DFT results

[one-shot HSE06 on r²SCAN+rVV10 orbitals and geometries] free-standing (-101) slab of monoclinic (P21/c) Hf0.5Zr0.5O2 with 8 cation layers, hafnium planes alternating with zirconium planes, each surface carrying 3 NH in place of 3 O per 35 Å² cell (remark: not checked against measurements; sensitive to the arrangement of H; the k-mesh can miss a band edge): average ionization potential of the two surfaces = 5.41 eV, electron affinity averaged over both surfaces = 0.68 eV, theoretical band-gap energy (counting any surface states) = 4.73 eV